1. BaIr₂B₂(101) slab (space group I4/mmm), 3.7 Å thick film: GGA-PBEsol work function 4.4 eV
2. Y₅Ru₄Ni(101) slab (space group P4/mmm), 6.6 Å thick film: HSE work function 3.3 eV
3. VWGe4 (space group P4/mmm), (110) surface, 4.6 Å film: GGA-PBEsol work function 4.6 eV
4. CaCuSn(100) slab (space group P4/nmm), 4.4 Å thick film: HSE work function 3.5 eV
5. NiSe₂ (space group P3̄m1), sheet, 3 ML: rVV10 work function 5.3 eV
6. VSnS₄(110) slab (space group Imma), 9.8 Å thick film: HSE (remark: doubtful) work function 5.8 eV
7. Cu₂InSn(100) slab (space group Pmmn), 8.1 Å thick film: HSE12s work function 4.4 eV
8. Mn₂CoAl₂B₂(100) slab (space group Cmmm), 7.1 Å thick film: GGA-PBEsol work function 4.4 eV
9. Pd₂NiSb₆(112̄0) slab (space group P3̄1m), 13.2 Å thick film: r²SCAN work function 4.7 eV
10. NbSn₂(001) slab (space group I4/mmm), 18.5 Å thick film: HSEsol work function 3.9 eV
11. CrRu5Si4 (space group P4/mmm), (110) surface, 8.2 Å film: r²SCAN (remark: not the ground state) work function 4.8 eV
12. CaIrGa₄(001) slab (space group Pmma), 6.9 Å thick film: GGA-PBEsol work function 3.5 eV
13. In2SbSe (space group P4/mmm), (110) surface, 11.9 Å film: HSE work function 4.4 eV
14. AuCu2In4, (100) film, about 11 Å thick (on the ordered crystal's own axes): r²SCAN work function 4.3 eV
15. Nb₇Rh₆(101̄1) slab (space group R3̄m), 4.4 Å thick film: r2SCAN+SOC work function 4.1 eV
16. YSiTe₃, neutral yttrium vacancy in a sheet, cell size N_atoms = 40: LDA (remark: doubtful) work function 5.9 eV
17. TiCoPtGa(100) slab (space group I4̄m2), 9.6 Å thick film: HSE work function 4.3 eV
18. HfW₂RuO₈(010) slab (space group Cmm2), 10.3 Å thick film: GGA-PBEsol work function 4.3 eV
19. CaAgGe₂, (010) film, slab thickness of about 8 Å, surface indexed in the ordered cell: LDA work function 4.3 eV
20. Sb₄STe₅, neutral antimony on the tellurium site (site 2 of 3) in a sheet, cell size N_atoms = 40: LDA work function 5.1 eV
21. TaNb₅W₂(100) slab (space group I4/mmm), 6.9 Å thick film: HSE work function 4.7 eV
22. MoRhPt(110) slab (space group I4mm), 5.8 Å thick film: BEEF-vdW work function 5.1 eV
23. Ti₆In₂N(101̄0) slab (space group P3̄m1), 15.3 Å thick film: GGA-PBEsol work function 4.2 eV
24. Ti₅MnIr₆(001) slab (space group P2/m), 13.2 Å thick film: GGA-PBEsol (remark: not the ground state) work function 4.5 eV
25. RuAl6Si2 (space group P-62m), (10-10) surface, 11.7 Å film: HSE (remark: doubtful) work function 3.8 eV
26. FeZn(110) slab (space group P4/mmm), 10.7 Å thick film: GGA-PBEsol work function 4.4 eV
27. Ag4CuIn (space group P3m1), (11-20) surface, 8.8 Å film: AM05 work function 3.9 eV
28. SrPd₂In(101̄0) slab (space group R3̄m), 8.0 Å thick film: GGA-PBEsol work function 3.4 eV
29. TaAlB(001) slab (space group Cmcm), 4.6 Å thick film: HISS work function 4.2 eV
30. RuIrCo₃(010) slab (space group Imm2), 3.5 Å thick film: HISS (remark: doubtful) work function 4.4 eV
31. YHf₅N₆(010) slab (space group C2/m), 4.8 Å thick film: r2SCAN+SOC work function 3.6 eV
32. Pd₃Ni₃Ge₂Si(101̄0) slab (space group P6̄2m), 16.1 Å thick film: GGA-PBEsol work function 4.7 eV